Computed values

| Crystal | Symmetry | System | Theory | Remark | Result |
|---|---|---|---|---|---|
| monoclinic ZrO2 | - | defect pair of a Cl atom occupying an O lattice site and an O vacancy, charge +2, spin 1/2, on the O site with 3 Zr at a mean 2.09 Å and the O site with 3 Zr at a mean 2.09 Å, about C1 symmetry, nucleus: Zr with 6 O at 2.05 to 2.27 Å, with the most spin | PBEsol on HSE06 geometries | - | Voronoi spin population of the atom 0.225 electrons |
| hexagonal La2O3 | - | defect pair of a N atom occupying an O lattice site and a H interstitial, charge +1, spin 1/2, on the O site with 6 La at a mean 2.73 Å, about C1 symmetry, nucleus: La with 6 O at 2.27 to 2.69 Å, 1 H at 2.52 Å and 1 N at 2.92 Å, 2.92 Å from the atom with the most spin | HSE06 | this charge is never the stable one | Voronoi spin population of the atom 0.010 electrons; net s-electron spin within the atom's projector augmented-wave sphere 0.001 electrons; Np↑ − Np↓ in the atom's PAW sphere 0.007 electrons; d-orbital spin population in the atom's PAW sphere -0.001 electrons; f-orbital spin population in the atom's PAW sphere 0.001 electrons |
| α-quartz SiO2 | P3221 | Mg on Si's site next to interstitial Li, charge +1, spin 1, about C2 symmetry, nucleus: Si with 4 O at 1.59 to 1.68 Å, 1.68 Å from the atom with the most spin, mean of 2 alike | PBEsol on HSE06 geometries | the ground state is unsure | Voronoi spin population of the atom -0.011 electrons |
| β-Si3N4 | P63/m | Ge on Si's site next to Hf on Si's site, charge -1, spin 1/2, about C1 symmetry, nucleus: Si with 4 N at 1.72 to 1.74 Å, 4.61 Å from the atom with the most spin | r2SCAN on HSE06 geometries | this charge is never the stable one | Voronoi spin population of the atom 0.021 electrons |
| cubic Y2O3 | - | defect pair of a F atom occupying an O lattice site and a Zr atom occupying an Y lattice site, charge -1, spin 1/2, on the Y site with 6 O at a mean 2.28 Å, about C1 symmetry, nucleus: Y with 5 O at 2.22 to 2.35 Å and 1 F at 2.31 Å, with the most spin | r2SCAN on HSE06 geometries | - | Voronoi spin population of the atom 0.202 electrons |
| diamond cubic Si | Fd-3m | interstitial Ti, charge 0, spin 1, about C3v symmetry, nucleus: Si with 4 Si at 2.33 to 2.36 Å, 4.8 Å from the atom with the most spin, mean of 3 alike | r2SCAN on HSE06 geometries | the ground state is unsure | Voronoi spin population of the atom 0.008 electrons |
| monoclinic HfO2 | P21/c | Lu on Hf's site next to Ta on Hf's site, charge +1, spin 1/2, about C1 symmetry, nucleus: Hf with 7 O at 2.06 to 2.18 Å, 2.16 Å from the atom with the most spin | HSE06 | - | Voronoi spin population of the atom -0.013 electrons; Np↑ − Np↓ in the atom's PAW sphere -0.001 electrons; d-orbital spin population in the atom's PAW sphere -0.013 electrons |
| 4H-SiC | - | defect pair of a Mg atom occupying a Si lattice site and a P atom occupying a C lattice site, 4H polytype, charge 0, spin 1/2, on the quasi-cubic site of C and the quasi-cubic site of Si, about Cs symmetry, nucleus: P with 3 Si at 2.13 to 2.15 Å and 1 Mg at 2.34 Å, part of the defect, 3.22 Å from the atom with the most spin | DD-PBE0 on HSE06 geometries | - | Voronoi spin population of the atom 0.031 electrons |
| rutile SnO2 | - | Au atom occupying a Sn lattice site, charge 0, spin 1/2, about C2h symmetry, nucleus: Sn with 6 O at 2.02 to 2.07 Å, 3.75 Å from the atom with the most spin, mean of 2 alike | PBEsol on HSE06 geometries | - | Voronoi spin population of the atom 0.003 electrons |
| GaAs | - | Pt atom occupying a Ga lattice site, charge 0, spin 3/2, about Td symmetry, nucleus: Ga with 4 As at 2.45 to 2.46 Å, 3.99 Å from the atom with the most spin, mean of 12 alike | HSE06 | the ground state is unsure | Voronoi spin population of the atom 0.026 electrons; net s-electron spin within the atom's projector augmented-wave sphere 0.003 electrons; Np↑ − Np↓ in the atom's PAW sphere 0.011 electrons; d-orbital spin population in the atom's PAW sphere 0.007 electrons |
| GaN | - | defect pair of a F atom occupying a N lattice site and a Mg atom occupying a Ga lattice site, charge 0, spin 1/2, about C1 symmetry, nucleus: F with 1 Mg at 1.99 Å and 2 Ga at 2.02 to 2.03 Å, part of the defect, 2.69 Å from the atom with the most spin | PBEsol on HSE06 geometries | this charge is never the stable one | Voronoi spin population of the atom 0.118 electrons |
| InP | - | defect pair of a Se atom occupying a P lattice site and a P vacancy, charge +1, spin 1/2, about C1 symmetry, nucleus: P with 4 In at 2.54 to 2.57 Å, 6.46 Å from the atom with the most spin | HSE06 | this charge is never the stable one | Voronoi spin population of the atom 0.061 electrons; net s-electron spin within the atom's projector augmented-wave sphere 0.007 electrons; Np↑ − Np↓ in the atom's PAW sphere 0.029 electrons; d-orbital spin population in the atom's PAW sphere 0.001 electrons |
| ZrHfO4 | Pc, no. 7 | defect pair of a La atom occupying a Hf lattice site and a La atom occupying a Zr lattice site, polar orthorhombic phase, Hf and Zr in alternate (001) planes, charge -1, spin 1/2, about C1 symmetry, nucleus: Hf with 7 O at 2.11 to 2.15 Å, 2.14 Å from the atom with the most spin | r2SCAN on HSE06 geometries | this charge is never the stable one; the defect's images may have set the spin's place | Voronoi spin population of the atom -0.008 electrons |
| AlN | - | defect pair of a Si atom occupying an Al lattice site and a Zr atom occupying an Al lattice site, charge +1, spin 1/2, about C1 symmetry, nucleus: Si with 4 N at 1.73 to 1.79 Å, part of the defect, 3.25 Å from the atom with the most spin | PBEsol on HSE06 geometries | - | Voronoi spin population of the atom 0.015 electrons |
| MgO | Fm-3m | Li on Mg's site next to Ti on Mg's site, charge 0, spin 1/2, about Cs symmetry, nucleus: Ti with 6 O at 1.97 to 2.13 Å, part of the defect and with the most spin | r2SCAN on HSE06 geometries | - | Voronoi spin population of the atom 0.882 electrons |
| beta-Ga2O3 | C2/m | Li on Ga's site, charge -1, spin 1/2, on the Ga site with 4 O at a mean 1.84 Å, about Cs symmetry, nucleus: Ga with 4 O at 1.78 to 1.88 Å, 3.48 Å from the atom with the most spin, mean of 2 alike | PBEsol on HSE06 geometries | - | Voronoi spin population of the atom 0.000 electrons |
| wurtzite ZnO | P63mc | Os on Zn's site, charge +3, spin 1/2, about Cs symmetry, nucleus: Os with 5 O at 1.79 to 2.07 Å, part of the defect and with the most spin | PBEsol on HSE06 geometries | - | Voronoi spin population of the atom 0.621 electrons |
| corundum (Al2O3) | - | defect pair of a Ca atom occupying an Al lattice site and a Cu interstitial, charge -1, spin 1/2, about C3 symmetry, nucleus: Cu with 6 O at 2.10 to 2.24 Å and 1 Al at 2.14 Å, part of the defect, 2.14 Å from the atom with the most spin | r2SCAN on HSE06 geometries | this charge is never the stable one | Voronoi spin population of the atom 0.220 electrons |
| monoclinic ZnGaInO4 | P2/m, no. 10 | defect pair of a Sn atom occupying a Ga lattice site and antisite Zn on the Ga sublattice, Ga and Zn ordered in rows, charge +1, spin 1/2, about C1 symmetry, nucleus: Sn with 5 O at 1.97 to 2.06 Å, part of the defect, 4.03 Å from the atom with the most spin | PBEsol on HSE06 geometries | - | Voronoi spin population of the atom 0.000 electrons |
| rutile TiO2 | - | Ir atom occupying a Ti lattice site, charge +1, spin 1, about D2h symmetry, nucleus: Ti with 6 O at 1.88 to 2.05 Å, 3.61 Å from the atom with the most spin, mean of 4 alike | PBEsol on HSE06 geometries | - | Voronoi spin population of the atom 0.013 electrons |
| tetragonal HfSiO4 | I41/amd, no. 141 | Ti atom occupying a Hf lattice site, charge -2, spin 1, about Cs symmetry, nucleus: Si with 4 O at 1.60 to 1.63 Å, 3.53 Å from the atom with the most spin | DD-PBE0 on HSE06 geometries | - | Voronoi spin population of the atom 0.004 electrons |
| zinc-blende SiGe | - | defect pair of a B atom occupying a Ge lattice site and a F interstitial, an ordered alloy, charge -1, spin 1/2, about Cs symmetry, nucleus: Si with 4 Ge at 2.38 to 2.40 Å, 5.54 Å from the atom with the most spin, mean of 2 alike | DD-PBE0 on HSE06 geometries | this charge is never the stable one; probably depends on the cell's size | Voronoi spin population of the atom 0.021 electrons |
| GaP | - | defect pair of a Te atom occupying a P lattice site and a Ga vacancy, charge +1, spin 3/2, about C3v symmetry, nucleus: P with 3 Ga at 2.35 to 2.37 Å, with the most spin, mean of 3 alike | PBEsol on HSE06 geometries | the ground state is unsure; not a gapped ground state in this method | Voronoi spin population of the atom 0.499 electrons |
| rutile GeO2 | P42/mnm | Ru on Ge's site, charge 0, spin 1, about D2h symmetry, nucleus: Ru with 6 O at 1.95 Å, part of the defect and with the most spin | r2SCAN on HSE06 geometries | - | Voronoi spin population of the atom 1.429 electrons |